First-principles data

With rev-vdW-DF2, we obtain for hexafluoroacetylacetone (enol) adsorbed on TiN(111), with a full layer of O in the places of the next N (coverage 1.08 per nm², intact) (remark: an idealized termination; a bond of the surface opens) a shortest O_ads–Ti_surf bond distance of 1.90 Å.